compound; system; theory; remark; nuclear quadrupole coupling constant C_Q of ¹⁷O [MHz]; EFG tensor asymmetry
InGaZnO4 (amorphous, low density, 4.75 g/cm³); "O atom (bonded to 1 In, 1 Ga and 1 Zn; 3.74 Å from the defect) at interstitial H (charge -1; as H on metal; nearest metals In at 1.8 Å, Ga at 2.8 Å, In at 3.1 Å, In at 3.1 Å and Zn at 3.2 Å)"; r²SCAN; "such values missed their lab check; a learned potential made the glass; usually not the lowest form at this charge"; 5.49; 0.07